Simulation summary

Formula; Space group; Case; experimental value; Functional; Remark; Result
Cu1 Ge1 P1 S1 (112̄0); No. 160; -; -; the study of adsorption in HSE06 (starting from r²SCAN's structures); -; adsorption energy of H by HSE06 -0.19 eV
ilmenite NaBiO₃; -; -; -; HSE06; -; net magnetic moment 0.00 μB/atom
Bi2 Ga1 In1 (102); No. 122; -; -; r2SCAN; -; adsorption energy of whole H2O in r2SCAN -0.56 eV
Gd2 O5 Ti1 (110); No. 62; -; -; r2SCAN; -; surface energy 1.01 J/m2
Ba1 Bi1 Ca1 La1 O6; No. 67; no spin; -; r²SCANh; -; calculated band gap 3.61 eV
Au1 Bi1 O2; No. 11; -; -; HSE06; -; calculated band gap 1.85 eV
As2 Ca1 Ni2 Zr1 (101̄2); No. 164; no spin; -; r²SCAN+rVV10; -; work function 3.74 eV
TlHf3N2; P63/mmc; -; -; r2SCAN; -; calculated band gap 0.00 eV
Cu2 Ge1 Hg1 S3 Te1 (110); No. 8; -; -; r²SCAN+rVV10; "from the mean of two faces 0.6 eV apart; a learned potential puts a cut that couldn't be used 0.08 J/m² lower"; "semilocal electron affinity 4.46 eV; semilocal ionisation energy 4.80 eV"
B1 Ti1; No. 63; no spin; B1 Ti1 (Pnma): density = 4.5 g/cm³, cohesive energy = 6.05 eV per atom (298 K); r2SCAN; -; "density 4.60 g/cm³; cohesive energy 6.33 eV/atom; states at Fermi level 0.464 per eV per atom"
Na2HfO3; C2/m; -; -; r2SCAN; -; "shear modulus 62 GPa; Young's modulus 153 GPa"
NaSr2Ta3O9; P-3m1; -; -; r²SCAN+rVV10; -; net magnetic moment 0.00 μB/atom